Simulation summary

A surface Al atom (bonded to 5 O; 1.4 Å below the adsorbate-free surface's top heavy atom) beside intact adsorbed PF5 on hydroxylated (0001) surface of α-Al<sub>2</sub>O<sub>3</sub> with a bridging OH density of 15.3 nm⁻² (adsorption density 0.73 nm⁻²) was studied in PBEsol ΔSCF on r²SCAN+rVV10 geometries (remark: its lab check passed, but had no case like this; its calibration, in a metal, may not carry over; at best metastable, as a reacted form is lower; a bond of the surface opens), where its aluminum 2p3/2 ionisation energy referred to the adsorbate-free surface's vacuum level after calibration against a single measured line equals 77.83 eV.